Calculated properties

According to HSE06, the tetragonal Ba₂Mn₂OSe₂F₂ (103) surface in I4/mmm (top layer MnO, then Se, from the bulk band edges) has an ionization energy of 4.45 eV.
According to r2SCAN, the monoclinic Ba₂Ca(BO₃)₂ (001) surface in C2/m (top layer Ba, then 2 O, from the bulk band edges) has an ionization energy of 4.29 eV.
According to r2SCAN+rVV10, the orthorhombic C₇H₈BNO₂ (010) surface in P2₁2₁2₁ (top layer H (out of H₂N), then 2 H (out of H₂O), C (out of CH), C₂H (out of C₃H₂), O, CH (out of C₃H₂), H (out of CH), 2 C, B, H, O (out of H₂O), HN (out of H₂N) and C, from the bulk band edges) has an ionization energy of 5.65 eV.
At the HSE06 level, the trigonal CaMg₅As₄ (0001) surface in P3̄m1 (top layer half a layer of Mg, then As, from the bulk band edges) shows an ionization energy of 4.00 eV.
Experiment gives BaTe (cubic, Fm-3m) an ionisation energy of 4.8 eV (298 K, photoelectric threshold). At the HSE06 level, the (110) surface of BaTe in Pm-3m (ending in BaTe over BaTe, from the bulk band edges) shows an ionization energy of 4.08 eV.
At the r2SCAN level, the orthorhombic LaSiAs₃ (110) surface in Pna2₁ (top layer La, then LaAs, from the bulk band edges) shows an ionization energy of 4.27 eV.
According to r2SCAN+U, the dolomite-type MnSn(BO₃)₂ (101̄4) surface (top layer O, then O and MnSnB₂O₂, from the bulk band edges) has an ionization energy of 6.76 eV.
At the HSE06 level, the triclinic C₁₂H₂₄Br₂FeN₂₄O₆ (11̄0) surface in P1̄ (top layer H (out of 3 H), then BrO, 2 H (out of 3 H) and H, from the bulk band edges) shows an ionization energy of 5.87 eV.